Simulation summary

According to HSE03, trigonal Bi₂Sr₆Zn (P31m) has a N(E) within ~0.4 eV of EF of 0.625 states/eV per atom.